DFT results

compound, symmetry, case, theory, remark, energy of substitution [eV]
monoclinic ScAl₂B₃N₆, Cm, "Ge_Al (site 2 of 2), 1 in every 6 substituted", HSE06, -, 4.39
trigonal ordered Cd₀.₅Hg₀.₅S, P3m1, "I_S (next to 4 Cd), 1 in every 16 substituted", HSE06, doubtful: it includes the strain energy of another functional's geometry, 1.17
monoclinic Hf₂TiNbSi₈, Pm, "Zr_Hf (site 1 of 2), 1 in every 4 substituted", MACE-MPA-0 (machine-learned potential), -, -0.14
trigonal BaPtAs₂O₈, P3̄, "Sb_As, 1 in every 6 substituted", r2SCAN, doubtful, 0.87
monoclinic GaAl₇P₃As₅, Pm, "Cd_Al (site 6 of 7), 1 in every 14 substituted", r²SCAN+D3(BJ)-ATM, -, 1.85
VRh3, Pm-3m, "Sn substituting for Rh, 1 in 24", r2SCAN, -, 0.20
Cd3SSe2, P3m1, "Ga substituting for Cd (site 3 of 6), 1 in 18", HSE06, doubtful: it includes the strain energy of another functional's geometry, 1.00
tetragonal Y₂NbFeSi₂, P4̄m2, "Ru_Fe, 1 in every 4 substituted", r2SCAN, doubtful, -0.62
orthorhombic Ga₃Al₅P₅Sb₃, Pmm2, "B_Al (site 2 of 5), 1 in every 10 substituted", LDA, doubtful: it includes the strain energy of another functional's geometry, 1.56
triclinic ordered Si₀.₅Ge₀.₂₅Sn₀.₂₅, P1, "As_Sn (next to 4 Si), 1 in every 8 substituted", PBEsol, -, -0.35
rhombohedral TiZrCN, R3m, "Se_N, 1 in every 7 substituted", PBEsol, -, 3.52
tetragonal Nb₂MnPd, P4/mmm, "Pt_Pd, 1 in every 8 substituted", PET-OMat-S (machine-learned potential), -, -0.58
tetragonal CaAu₂Ge₂, I4/mmm, "Al_Ge, 1 in every 10 substituted", PBEsol, -, -0.33
D019 Fe₃Sn, P6₃/mmc, "Cr_Fe, 1 in every 18 substituted", r²SCAN+rVV10, doubtful: it includes the strain energy of another functional's geometry, 0.78
orthorhombic Sr₅Ga₂Bi, Fmmm, "Zn_Ga, 1 in every 8 substituted", rev-vdW-DF2, doubtful: it includes the strain energy of another functional's geometry, 0.54
tetragonal Sc₂CdSe₄, I4₁/amd, "Pb_Sc, 1 in every 8 substituted", MACE-MPA-0 (machine-learned potential), -, 3.56